DFT results

With r²SCANh, we obtain for Co1 Cr1 Mn1 O4 [C2/c] a band gap calculated with the r2SCANh hybrid functional of 1.16 eV.
Calculations on FeOCl (iron oxychloride) [Pmmn] with r²SCANh yield a band gap calculated with the r2SCANh hybrid functional of 2.52 eV and a minimum direct gap minus fundamental gap from r2SCANh of 0.01 eV. In experiments on it, the band gap is 1.9 eV.
Calculations on Br5 Cl1 V2 [Cm] with r²SCANh yield a band gap calculated with the r2SCANh hybrid functional of 1.67 eV and a minimum direct gap minus fundamental gap from r2SCANh of 0.00 eV.
Calculations on orthorhombic lanthanum chromite with r²SCANh yield a band gap calculated with the r2SCANh hybrid functional of 3.85 eV and a minimum direct gap minus fundamental gap from r2SCANh of 0.03 eV. Measurements on it find an optical gap of 3.4 eV (orthorhombic, optical measurement).
With r²SCANh, we obtain for Cl4 Li2 Mn1 [Imma] a band gap calculated with the r2SCANh hybrid functional of 4.62 eV and a minimum direct gap minus fundamental gap from r2SCANh of 0.08 eV.
Calculations on Cu1 F3 Fr1 [C2/c] with r²SCANh yield a band gap calculated with the r2SCANh hybrid functional of 3.51 eV and a minimum direct gap minus fundamental gap from r2SCANh of 0.00 eV.
Calculations on As3 Fe2 Li3 O8 [Pm] with r²SCANh yield a band gap calculated with the r2SCANh hybrid functional of 2.54 eV and a minimum direct gap minus fundamental gap from r2SCANh of 0.00 eV.
Calculations on LiFeS2 [R3m] with r²SCANh yield a band gap calculated with the r2SCANh hybrid functional of 1.70 eV.
With r²SCANh, we obtain for NaFeO2 [Pna21] a band gap calculated with the r2SCANh hybrid functional of 4.09 eV and a minimum direct gap minus fundamental gap from r2SCANh of 0.00 eV.
With r²SCANh, we obtain for Li2MnSiO4 [P21] a band gap calculated with the r2SCANh hybrid functional of 4.30 eV and a minimum direct gap minus fundamental gap from r2SCANh of 0.11 eV.